Simulation summary

crystal & system & theory & remark & Bader charge of Pt (ground state) [e] & Bader charge of Pt (with the core hole, counting its charge) [e] & range of the initial-state Pt 4f7/2 shifts over the like atoms (highest less lowest) [eV] \\
\hline
pristine Pt(111) & surface Pt atom (bonded to 9 Pt, and to N of the adsorbate; 0.2 Å above the adsorbate-free surface's top heavy atom; one of 2 alike) beside the adsorbed product of the step Ti(NMe2)4 → Ti(NMe2)3* + NMe2*, surface coverage 0.94 nm⁻² & r2SCAN on r2SCAN+rVV10 geometries & the program warned about the relaxation's electronic state; the product may have lower forms & 0.09 & 0.13 & 0.22 \\